We ran DFT-LDA on beta-thorium chloride and found that its TD-DFT optical penetration depth δ$_{p}$ at λ = 30.4 nm is 65.1 nm, its TD-DFT optical penetration depth δ$_{p}$ at λ = 58.4 nm is 9.4 nm, its TD-DFT reflectivity R at λ = 30.4 nm is 0.62 %, its TD-DFT reflectivity R at λ = 58.4 nm is 8.7 % and its optical penetration depth at 30.4 nm divided by that at 58.4 nm is 7.0.
We ran DFT-LDA on Li2MgPH (space group P4/mbm) and found that its TD-DFT optical penetration depth δ$_{p}$ at λ = 30.4 nm is 511.6 nm, its TD-DFT optical penetration depth δ$_{p}$ at λ = 58.4 nm is 58.9 nm, its TD-DFT reflectivity R at λ = 30.4 nm is 0.04 %, its TD-DFT reflectivity R at λ = 58.4 nm is 3.0 % and its optical penetration depth at 30.4 nm divided by that at 58.4 nm is 8.7.
We ran r2SCAN meta-GGA on Mo$_{5}$GeB$_{2}$ (space group I4/mcm, No. 140) and found that its TD-DFT optical penetration depth δ$_{p}$ at λ = 30.4 nm is 7.5 nm, its TD-DFT optical penetration depth δ$_{p}$ at λ = 58.4 nm is 6.8 nm, its TD-DFT reflectivity R at λ = 30.4 nm is 2.48 % and its TD-DFT reflectivity R at λ = 58.4 nm is 35.7 %.
When Ir$_{6}$Mo$_{2}$B (space group P-3m1, No. 164) is calculated with r2SCAN meta-GGA, the TD-DFT optical penetration depth δ$_{p}$ at λ = 30.4 nm is 9.1 nm, the TD-DFT optical penetration depth δ$_{p}$ at λ = 58.4 nm is 3.9 nm, the TD-DFT reflectivity R at λ = 30.4 nm is 2.59 % and the TD-DFT reflectivity R at λ = 58.4 nm is 36.6 %.
We ran DFT-LDA on Rh$_{4}$Ru$_{3}$P$_{4}$ (space group P-6m2, No. 187) and found that its TD-DFT optical penetration depth δ$_{p}$ at λ = 30.4 nm is 17.5 nm, its TD-DFT optical penetration depth δ$_{p}$ at λ = 58.4 nm is 6.2 nm, its TD-DFT reflectivity R at λ = 30.4 nm is 1.21 % and its TD-DFT reflectivity R at λ = 58.4 nm is 25.0 %.
We ran r2SCAN meta-GGA on Ir$_{6}$MoLi (space group P-6m2, No. 187) and found that its TD-DFT optical penetration depth δ$_{p}$ at λ = 30.4 nm is 12.0 nm, its TD-DFT optical penetration depth δ$_{p}$ at λ = 58.4 nm is 4.1 nm, its TD-DFT reflectivity R at λ = 30.4 nm is 2.18 % and its TD-DFT reflectivity R at λ = 58.4 nm is 29.6 %.
When RbH4Cl5 (space group I-4) is calculated with DFT-LDA, the TD-DFT optical penetration depth δ$_{p}$ at λ = 30.4 nm is 152.3 nm, the TD-DFT optical penetration depth δ$_{p}$ at λ = 58.4 nm is 12.0 nm, the TD-DFT reflectivity R at λ = 30.4 nm is 0.27 %, the TD-DFT reflectivity R at λ = 58.4 nm is 5.7 % and the optical penetration depth at 30.4 nm divided by that at 58.4 nm is 12.7.
When LiHS (lithium bisulfide) (space group Ama2, No. 40) is calculated with DFT-LDA, the TD-DFT optical penetration depth δ$_{p}$ at λ = 30.4 nm is 433.6 nm, the TD-DFT optical penetration depth δ$_{p}$ at λ = 58.4 nm is 26.5 nm, the TD-DFT reflectivity R at λ = 30.4 nm is 0.10 %, the TD-DFT reflectivity R at λ = 58.4 nm is 4.4 % and the optical penetration depth at 30.4 nm divided by that at 58.4 nm is 16.4.
We ran DFT-LDA on vacancy-ordered double perovskite cesium titanium(IV) chloride and found that its TD-DFT optical penetration depth δ$_{p}$ at λ = 30.4 nm is 68.2 nm, its TD-DFT optical penetration depth δ$_{p}$ at λ = 58.4 nm is 9.4 nm, its TD-DFT reflectivity R at λ = 30.4 nm is 0.28 %, its TD-DFT reflectivity R at λ = 58.4 nm is 13.3 % and its optical penetration depth at 30.4 nm divided by that at 58.4 nm is 7.2.
We ran DFT-LDA on cubic perovskite CsMgCl3 (space group Pm-3m) and found that its TD-DFT optical penetration depth δ$_{p}$ at λ = 30.4 nm is 165.0 nm, its TD-DFT optical penetration depth δ$_{p}$ at λ = 58.4 nm is 10.1 nm, its TD-DFT reflectivity R at λ = 30.4 nm is 0.38 %, its TD-DFT reflectivity R at λ = 58.4 nm is 13.6 % and its optical penetration depth at 30.4 nm divided by that at 58.4 nm is 16.4.
When B3 lithium chloride is calculated with DFT-LDA, the TD-DFT optical penetration depth δ$_{p}$ at λ = 30.4 nm is 571.5 nm, the TD-DFT optical penetration depth δ$_{p}$ at λ = 58.4 nm is 14.1 nm, the TD-DFT reflectivity R at λ = 30.4 nm is 0.16 %, the TD-DFT reflectivity R at λ = 58.4 nm is 5.3 % and the optical penetration depth at 30.4 nm divided by that at 58.4 nm is 40.6.
When matlockite-type barium hydride chloride is calculated with DFT-LDA, the TD-DFT optical penetration depth δ$_{p}$ at λ = 30.4 nm is 88.1 nm, the TD-DFT optical penetration depth δ$_{p}$ at λ = 58.4 nm is 6.7 nm, the TD-DFT reflectivity R at λ = 30.4 nm is 0.56 %, the TD-DFT reflectivity R at λ = 58.4 nm is 15.2 % and the optical penetration depth at 30.4 nm divided by that at 58.4 nm is 13.1.